First-principles data

crystal; system; theory; remark; isotropic ²⁷Al hyperfine coupling a [MHz]; axial ²⁷Al hyperfine coupling b (A∥ = a + 2b) [MHz]
AlN; H at an interstitial site complexed with a vacant N site, charge -1, spin 1/2, about C1 symmetry, nucleus: Al with 3 N at 1.90 to 1.94 Å, 3.07 Å from the atom with the most spin; r²SCAN on HSE06 geometries; the isotropic part lacks core polarization; 195; 16.7